Calculated properties

We ran DFT-PBEsol on the (0 1 0) surface of Ba2PdPH (space group P2_1/m, no. 11) (6.6 Å slab) and found that its electron affinity (EA) is 1.9 eV. When 4Hb-tantalum disulphide (space group P6_3/mmc, no. 194) is calculated with HSE06+D3(BJ), the density of states N(E) averaged over approximately E_F ± 0.4 eV is 0.404 states/eV per atom. We ran DFT-r2SCAN on the (0 1 0) surface of CuCd2GaS4 (space group Cm, no. 8) (9.7 Å slab) and found that its ⟨d_NN⟩ is 2.311 Å, its slab thickness between the outermost nuclei is 8.734 Å and its closest atom–atom distance is 2.197 Å. We ran DFT-r2SCAN on Ir substituting for In in AuIn2 (space group Fm-3m) (1 in 16) (remark: doubtful) and found that its substitution energy is 2.1 eV. We ran vdW-DF on Li-site Cu (CuLi) (13-fold site) in Li2Sb (space group P31c, no. 159) (sublattice concentration 1/36) (remark: doubtful) and found that its substitution energy is 1.4 eV. We ran DFT-r2SCAN on In3P2O8 (space group I-43d) and found that its computed maximum bandgap in the neighbourhood of the Fermi energy is 3.753 eV and its computed energy gap between occupied and unoccupied states is 3.753 eV. When Sc5Co4Ga (space group P4/mmm) is calculated with DFT-r2SCAN, the density of states N(E) averaged over approximately E_F ± 0.2 eV is 0.372 states/eV per atom, the spin polarisation in the vicinity of the Fermi level is 11.84 % and the highest spin moment of any atom is 1.256 Bohr magnetons. We ran DFT-r2SCAN on a thin film exposing the (0001) face of dihafnium selenide (with a thickness of about 12 Å) and found that its work function Φ is 4.1 eV. When La3Al2I2 (space group P-1, no. 2) is calculated with DFT-PBEsol, the a is 4.292 Å, the unit cell dimension b is 10.08 Å and the lattice parameter c is 11.00 Å. When Mg-site Zn (ZnMg) in MgCdSSe (space group P4/mmm, no. 123) (sublattice concentration 1/8) is calculated with DFT-HSE06, the substitution energy is 1.7 eV. We ran DFT-r2SCAN on Cl-site F (FCl) in Rb4AuI2Cl (space group P2/m, no. 10) (sublattice concentration 1/4) and found that its substitution energy is -0.7 eV. When a neutral Zr vacancy (VZr) in Hf2Zr2Co2In5 (space group P2/m, no. 10) (pure-element reservoirs, 33-atom supercell) is calculated with DFT-HSE06 (remark: doubtful: it includes the strain energy of another functional's geometry), the E_form is 2.8 eV. We ran PET-OMat-S (machine-learned potential) on Zr2AlN (space group C2/m, no. 12) and found that its bulk elastic modulus is 122 GPa. We ran DD-PBE0 on KAuSeS (space group I4/m, no. 87) and found that its computed band gap is 1.9 eV. When RbBrF2 (space group R-3m) is calculated with DFT (LDA), the directional harmonic mean hole mass ⟨1/m_h*⟩⁻¹ is 2.746 m_e. When N-site C (CN) (next to 3 Hf, 1 Sc and 2 Zr) in ScHf2ZrN4 (space group P2/m, no. 10) (sublattice concentration 1/16) is calculated with DFT-HSE06, the substitution energy is 1.3 eV.